| compound | system | method | remark | mean reaction energy per molecule [eV] | reaction energy of putting back the most weakly held molecule [eV] |
|---|---|---|---|---|---|
| Cu$_2$O(100) with a bridging OH density of 5.6 nm⁻², as a model of the native oxide on Cu | full inhibitor layer of aniline (bound by aniline + OH* → C6H6N* + H2O), in-plane cell area 1.43 nm², areal density of 4.2 molecules/nm² | optB88-vdW//r2SCAN+rVV10 | r2SCAN+rVV10 missed its lab check on layers' densities and losses | -0.49 | -0.62 |
| bare Ru(0001) | full inhibitor layer of 3-hexyne (bound by hexyne → C6H9* + ½ H2), 1.57 nm² cell, 3.2 molecules per nm² | RPBE//r2SCAN+rVV10 | r2SCAN+rVV10 missed its lab check on layers' densities and losses | -0.51 | 1.30 |
| amorphous Si$_3$N$_4$ with 4.3×10¹⁴ cm⁻² NH$_2$ and 4.3×10¹⁴ cm⁻² NH | full inhibitor layer of 2,2,6,6-tetramethyl-3,5-heptanedione (enol) (bound by Hthd + NH2* → C11H19O2* + NH3), in-plane cell area 1.16 nm², areal density of 1.7 molecules/nm² | optB88-vdW//r2SCAN+rVV10 | r2SCAN+rVV10 missed its lab check on layers' densities and losses; one patch of a glass that a learned potential made; the slab has a lower form; this layer may not form | -0.77 | -1.01 |
| bare W(110) surface | full inhibitor layer of 1,3-diisopropylimidazol-2-ylidene (bound by IiPr → C9H15N2* + ½ H2), in-plane cell area 1.48 nm², areal density of 1.3 molecules/nm² | r2SCAN+rVV10 | this method missed its lab check on layers' densities and losses | -3.75 | -3.65 |
| bare Mo(110) | full inhibitor layer of trimethoxy(phenyl)silane (bound by SiPh(OMe)3 → SiC9H13O3* + ½ H2), 1.54 nm² cell, 1.3 molecules per nm² | r2SCAN+rVV10 | this method missed its lab check on layers' densities and losses | -4.20 | -4.06 |
| a-Al$_2$O$_3$ (7.2 OH/nm²) | full inhibitor layer of 1,2,4-triazole (bound by triazole + OH* → C2H2N3* + H2O), in-plane cell area 1.11 nm², areal density of 2.7 molecules/nm² | ωB97M-V//r2SCAN+rVV10 | r2SCAN+rVV10 missed its lab check on layers' densities and losses; another form might fill its gaps; one patch of a glass that a learned potential made; sensitive to the site; some protons have moved; the slab has a lower form | -0.52 | -0.38 |
| a-SiO$_2$ (4.1 OH/nm²) | full inhibitor layer of hexamethyldisilazane (bound by SiMe3(NHSiMe3) + H* → SiC3H9* + SiC3H11N), in-plane cell area 1.45 nm², areal density of 2.8 molecules/nm² | rev-vdW-DF2//r2SCAN+rVV10 | r2SCAN+rVV10 missed its lab check on layers' densities and losses; one patch of a glass that a learned potential made; the slab has a lower form | -0.65 | -0.38 |
| bare Pt(111) surface | full inhibitor layer of acetylacetone (enol) (bound by Hacac → C5H7O2* + ½ H2), in-plane cell area 1.67 nm², areal density of 2.4 molecules/nm² | r2SCAN+rVV10 | this method missed its lab check on layers' densities and losses; the first product reacted further | -1.26 | -1.03 |
| a-Ta$_2$O$_5$ (4.7 OH/nm²) | full inhibitor layer of acetic acid (bound by AcOH + OH* → C2H3O2* + H2O), in-plane cell area 1.27 nm², areal density of 3.9 molecules/nm² | ωB97M-V//r2SCAN+rVV10 | r2SCAN+rVV10 missed its lab check on layers' densities and losses; one patch of a glass that a learned potential made; the slab has a lower form | -0.28 | -0.12 |
| bare Cu(111) surface | full inhibitor layer of benzotriazole (bound by benzotriazole → C6H4N3* + ½ H2), in-plane cell area 1.48 nm², areal density of 4.7 molecules/nm² | r2SCAN+rVV10 | this method missed its lab check on layers' densities and losses | -1.23 | -1.00 |
| a-HfO$_2$ (6.7 OH/nm²) | full inhibitor layer of butanethiol (bound by BuSH + OH* → C4H9S* + H2O), in-plane cell area 1.19 nm², areal density of 3.3 molecules/nm² | ωB97M-V//r2SCAN+rVV10 | r2SCAN+rVV10 missed its lab check on layers' densities and losses; one patch of a glass that a learned potential made | -0.18 | -0.14 |
| amorphous WO$_3$ with 4.1 OH/nm² (model of the native oxide on W) | full inhibitor layer of butanethiol (bound by BuSH + OH* → C4H9S* + H2O), in-plane cell area 1.46 nm², areal density of 4.1 molecules/nm² | rev-vdW-DF2//r2SCAN+rVV10 | r2SCAN+rVV10 missed its lab check on layers' densities and losses; one patch of a glass that a learned potential made; the full layer is unfavourable at 200 °C and 100 Pa; this layer may not form | 0.13 | 0.29 |
| amorphous TiO2 with 4.1 OH per nm² | full inhibitor layer of trimethoxy(propyl)silane (bound by Si(nPr)(OMe)3 + H* → SiC5H13O2* + CH4O), 1.46 nm² cell, 2.0 molecules per nm² | optB88-vdW//r2SCAN+rVV10 | r2SCAN+rVV10 missed its lab check on layers' densities and losses; one patch of a glass that a learned potential made; sensitive to the site | -1.06 | -0.91 |
| clean CoSi$_2$(111) whose top three atomic planes are Si, Co and Si, in that order | full inhibitor layer of butanethiol (bound by BuSH → C4H9S* + H*), in-plane cell area 1.10 nm², areal density of 3.6 molecules/nm² | rev-vdW-DF2//r2SCAN+rVV10 | r2SCAN+rVV10 missed its lab check on layers' densities and losses | -1.87 | -1.52 |
| clean TiN(100) surface | full inhibitor layer of imidazole (bound by imidazole → C3H3N2* + ½ H2), in-plane cell area 1.78 nm², areal density of 3.9 molecules/nm² | RPBE//r2SCAN+rVV10 | r2SCAN+rVV10 missed its lab check on layers' densities and losses | 0.20 | 0.63 |
| bare C54 TiSi$_2$(001) surface | full inhibitor layer of butylphosphonic acid (bound by BuPO3H2 → PC4H10O3* + H*), in-plane cell area 1.57 nm², areal density of 3.8 molecules/nm² | r2SCAN+rVV10 | this method missed its lab check on layers' densities and losses; sensitive to the site; the slab has a lower form | -3.13 | -2.49 |
| w-CoO(0001) with a bridging OH density of 5.7 × 10¹⁴ cm⁻² (Co native oxide model) | full inhibitor layer of acetylacetone (enol) (bound by Hacac + OH* → C5H7O2* + H2O), in-plane cell area 1.40 nm², areal density of 2.8 molecules/nm² | r2SCAN+rVV10 | this method missed its lab check on layers' densities and losses | -0.85 | -0.66 |
| (NH$_2$ + H)/Si(100)-(2×1) (1 NH$_2$ and 1 H per dimer, all NH$_2$ on the same side of the row) | full inhibitor layer of butanethiol (bound by BuSH + NH2* → C4H9S* + NH3), in-plane cell area 1.18 nm², areal density of 3.4 molecules/nm² | ωB97M-V//r2SCAN+rVV10 | r2SCAN+rVV10 missed its lab check on layers' densities and losses; this layer may not form | -0.65 | -0.61 |
| hydrogen-passivated Si$_{0.5}$Ge$_{0.5}$(100)-(2×1) surface with a single H on every dimer atom | full inhibitor layer of (dimethylamino)trimethylsilane (bound by SiMe3(NMe2) + H* → SiC3H9* + C2H7N), in-plane cell area 1.22 nm², areal density of 2.4 molecules/nm² | HSE06-D3(BJ)//r2SCAN+rVV10 | r2SCAN+rVV10 missed its lab check on layers' densities and losses; this layer may not form | -0.20 | 0.02 |
| bare Co(0001) surface | full inhibitor layer of butanethiol (bound by BuSH → C4H9S* + ½ H2), in-plane cell area 1.47 nm², areal density of 6.1 molecules/nm² | r2SCAN+rVV10 | this method missed its lab check on layers' densities and losses | -1.93 | -2.07 |